Computed values

Compound; Symmetry; Functional; Net magnetic moment [μB/atom]
RbCdCrF6; Imma; r2SCAN+U; 0.00